Task: estimate the ωB97M-V//PBE0-D3(BJ) result for the gas-phase reaction YCp2(OSiMe3) → YCp2 + OSiMe3 (remark: not checked against measurements).
Answer: bond dissociation energy at 298 K (as an enthalpy) 563.2 kJ mol⁻¹, reaction Gibbs energy, Δ$_{r}$G, at T = 298 K and p = 1 bar 510 kJ mol⁻¹, reaction Gibbs energy, Δ$_{r}$G, at T = 500 K and p = 1 bar 470 kJ mol⁻¹ and reaction Gibbs energy, Δ$_{r}$G, at T = 700 K and p = 1 bar 430 kJ mol⁻¹

Q: What does CCSD(T)//PBE0-D3(BJ) give for the gas-phase reaction MnF2 → MnF + F?
A: The bond dissociation energy at 298 K (as an enthalpy) is 538.4 kJ mol⁻¹.

Task: estimate the PBE0-D3(BJ) result for the gas-phase reaction Ti(NMe2)3(OH) → Ti(NMe2)2(OH) + NMe2 (remark: not checked against measurements).
Answer: bond dissociation energy at 298 K (as an enthalpy) 306.7 kJ mol⁻¹ and entropy of reaction at 298 K and 1 bar 195 J/(mol K)

Task: estimate the r2SCAN-D4//PBE0-D3(BJ) result for the gas-phase reaction SEt2 → SEt + Et (remark: not checked against measurements).
Answer: bond dissociation energy at 298 K (as an enthalpy) 275.0 kJ mol⁻¹

Q: What does ωB97M(2)//PBE0-D3(BJ) give for the gas-phase reaction VCl4 → VCl3 + Cl?
A: The bond dissociation energy at 298 K (as an enthalpy) is 316.3 kJ mol⁻¹.

Task: estimate the ωB97M-V//PBE0-D3(BJ) result for the gas-phase reaction Y(tBu)3 → Y(tBu)2 + tBu (remark: not checked against measurements).
Answer: bond dissociation energy at 298 K (as an enthalpy) 247.7 kJ mol⁻¹, reaction Gibbs energy, Δ$_{r}$G, at T = 298 K and p = 1 bar 188 kJ mol⁻¹, reaction Gibbs energy, Δ$_{r}$G, at T = 500 K and p = 1 bar 146 kJ mol⁻¹ and reaction Gibbs energy, Δ$_{r}$G, at T = 700 K and p = 1 bar 104 kJ mol⁻¹

Task: estimate the ωB97M-V//PBE0-D3(BJ) result for the gas-phase reaction Zr(NH2)2(NMe2)2 → Zr(NH2)2(NMe2) + NMe2 (remark: not checked against measurements).
Answer: bond dissociation energy at 298 K (as an enthalpy) 362.6 kJ mol⁻¹, reaction Gibbs energy, Δ$_{r}$G, at T = 298 K and p = 1 bar 309 kJ mol⁻¹, reaction Gibbs energy, Δ$_{r}$G, at T = 500 K and p = 1 bar 272 kJ mol⁻¹ and reaction Gibbs energy, Δ$_{r}$G, at T = 700 K and p = 1 bar 235 kJ mol⁻¹

Q: What does PBE0-D3(BJ) give for the gas-phase reaction LaCl3(NH2Me) → LaCl3 + MeNH2 (remark: not checked against measurements)?
A: The bond dissociation energy at 298 K (as an enthalpy) is 126.6 kJ mol⁻¹ and the entropy of reaction at 298 K and 1 bar is 152 J/(mol K).

Task: estimate the PBE0-D3(BJ) result for the gas-phase reaction Mo(NtBu)2(NEt2)2 → Mo(NtBu)2(NEt2) + NEt2 (remark: not checked against measurements).
Answer: bond dissociation energy at 298 K (as an enthalpy) 305.7 kJ mol⁻¹ and entropy of reaction at 298 K and 1 bar 220 J/(mol K)

Task: estimate the r2SCAN-D4//PBE0-D3(BJ) result for the gas-phase reaction SnMe3(NCO) → SnMe3 + NCO (remark: not checked against measurements).
Answer: bond dissociation energy at 298 K (as an enthalpy) 390.1 kJ mol⁻¹

Q: What does CCSD(T)//PBE0-D3(BJ) give for the gas-phase reaction CF → C + F?
A: The bond dissociation energy at 298 K (as an enthalpy) is 539.5 kJ mol⁻¹.

Task: estimate the ωB97M-V//PBE0-D3(BJ) result for the gas-phase reaction P(NEtMe)3 → P(NEtMe)2 + NEtMe (remark: not checked against measurements).
Answer: bond dissociation energy at 298 K (as an enthalpy) 289.3 kJ mol⁻¹, reaction Gibbs energy, Δ$_{r}$G, at T = 298 K and p = 1 bar 224 kJ mol⁻¹, reaction Gibbs energy, Δ$_{r}$G, at T = 500 K and p = 1 bar 179 kJ mol⁻¹ and reaction Gibbs energy, Δ$_{r}$G, at T = 700 K and p = 1 bar 135 kJ mol⁻¹